First-principles data

Q: What does DFT-PBE give for an I substitutional on Se in a sheet of hafnium diselenide (in-plane biaxial strain ε = -0.8%, substitution fraction 1/24) (remark: doubtful: it includes the strain energy of another functional's geometry)?
A: The ΔE_sub is 0.5 eV.

Q: What does PBE+D3(BJ) give for a freestanding sheet of trigonal germanium diselenide (space group P-3m1) (4 layers thick)?
A: The work function Φ is 5.5 eV.

Task: estimate the DFT-PBE result for the (11-20) face of trigonal AlBN2 (space group P3m1) (7.1 Å thin film).
Answer: surface energy 1.0 J/m^2

Task: estimate the DFT-r2SCAN result for tetragonal Cs2Cd2I5Br (space group I4/mmm).
Answer: enthalpy of formation -1.3 eV/atom

Q: What does DFT (LDA) give for the (001) face of orthorhombic CoWP (space group Pnma) (6.7 Å thin film)?
A: The work function Φ is 4.6 eV.

Task: estimate the DFT-HSE06 result for a neutral Sn-on-Hf antisite in monoclinic Hf2Sn2S7Se (space group Cm) (calculated in a cell of 24 atoms).
Answer: calculated largest spacing between adjacent energy levels near the Fermi level 1.170 eV and calculated E_LUMO − E_HOMO 1.170 eV

Task: estimate the r²SCAN+D3(BJ)-ATM result for a Cd substitutional on Al (next to 9 Al and 2 Ru) in orthorhombic RuCuAl12 (space group Amm2) (1 of 48 replaced) (remark: doubtful: it includes the strain energy of another functional's geometry).
Answer: ΔE_sub 0.7 eV

Task: estimate the PBE+D3 result for the (100) face of tetragonal lanthanum copper oxyselenide (space group P4/nmm) (4.1 Å thin film).
Answer: surface energy 0.9 J/m^2

Task: estimate the DFT-r2SCAN result for the neutral O vacancy (site 1 of 2) in monoclinic strontium sulfite (space group P2_1/m) (relative to the pure elements, supercell of 30 atoms).
Answer: formation energy E_f 3.7 eV

Q: What does PBEsol+D3(BJ) give for a freestanding sheet of monoclinic Sb2SSeTe (space group Pm) (3 layers thick) (remark: doubtful)?
A: The electron affinity is 4.4 eV.

Task: estimate the DFT-r2SCAN result for tetragonal Ti2VN3 (space group I4/mmm).
Answer: a 2.966 Å and unit-cell parameter c 12.62 Å

Task: estimate the DFT-PBEsol result for Sr2ZrTiO6 (space group Pmm2) (remark: doubtful: it includes the strain energy of another functional's geometry).
Answer: enthalpy of formation -3.3 eV/atom

Task: estimate the DFT (LDA) result for the neutral Ag vacancy in monoclinic AgSbBr4 (space group P2/m) (calculated in a cell of 24 atoms).
Answer: total spin magnetic moment of the cell 0.998 Bohr magnetons and highest spin moment of any atom 0.190 Bohr magnetons

Q: What does DFT-PBE give for a freestanding sheet of Bi4Sb4Se7STe4 (remark: doubtful)?
A: The ionization potential (IP) is 5.6 eV.

Task: estimate the DFT-PBEsol result for a neutral interstitial H atom in tetragonal RuIr (space group P4/mmm) (32-atom host supercell, Ir-rich regime).
Answer: formation energy E_f 0.3 eV

Q: What does DFT-PBEsol give for Ca2Nb2O7 (space group Fd-3m)?
A: The calculated largest spacing between adjacent energy levels near the Fermi level is 1.697 eV and the calculated E_LUMO − E_HOMO is 1.697 eV.
Experimentally, Ca2Nb2O7 (phase not stated) has a band gap of 4.3 eV (powder).